1. PbSSeTa (space group C2/m): DFT-PBEsol formation energy -0.82 eV per atom
2. Ba₂IP (space group R-3m), V_Ba×, cell size N_atoms = 28: HSE12 calculated widest gap near the Fermi level 1.174 eV, calculated gap between filled and empty levels 0.735 eV, net spin moment of the cell 2 μB, largest spin moment on one atom 0.243 μB